Simulation summary

When the etch step (*O)3SiF + CHF3(g) → (*O)2SiF2 + *OCHF2 (CHF3 breaking the Si-O back bond) on α-cristobalite SiO$_{2}$ cut along the (101) plane and hydroxylated to 4.9 Q³ Si–OH groups per nm² (1.63 nm² slab model) is calculated with transition-state theory on r²SCAN+rVV10 (remark: this method missed its lab check on barriers), the log10 of the reaction rate per free site in s⁻¹ from the gas phase at 1 Torr and 25 °C is -39.6, the log10 of the reaction rate per free site in s⁻¹ from the gas phase at 1 Torr and 250 °C is -21.9, the log10 of the reaction rate per free site in s⁻¹ from the gas phase at 1 Torr and 600 °C is -12.2, the log₁₀[k(25 °C)/s⁻¹] for reaction from the adsorbed complex is -34.7, the log₁₀[k(250 °C)/s⁻¹] for reaction from the adsorbed complex is -14.7 and the log₁₀[k(600 °C)/s⁻¹] for reaction from the adsorbed complex is -4.0.
When the reaction GeH2(g) + Cl* → GeH2Cl* (insertion in a surface bond) at a surface Si atom on Si(001)-(2×1)-Cl surface (lateral cell area of 2.36 nm²) is calculated with transition-state theory on rev-vdW-DF2//r²SCAN+rVV10 (remark: not checked against measurements), the log10 of the reaction rate per free site in s⁻¹ from the gas at 1 Torr and 400 °C is 3.3, the log10 of the reaction rate per free site in s⁻¹ from the gas at 1 Torr and 600 °C is 3.0, the log10 of the reaction rate per free site in s⁻¹ from the gas at 1 Torr and 800 °C is 2.8, the log10 of the reaction rate per free site in s⁻¹ from the gas at 1 Torr and 1000 °C is 2.7, the lg(k/s⁻¹), adsorbed state → TS, at 400 °C is 11.9 and the lg(k/s⁻¹), adsorbed state → TS, at 600 °C is 12.0.